PET-OMAD-S (machine-learned potential) gives BaPdZn$_{3}$ intermetallic (I4mm, no. 107) (remark: without LO-TO splitting) a highest zone-center phonon of 160 cm⁻¹.
DFT-PBEsol gives BaSiP$_{2}$O$_{8}$ (C2/m, no. 12) (-3% uniaxial strain along [010]) (remark: without LO-TO splitting) a highest zone-center phonon of 1200 cm⁻¹.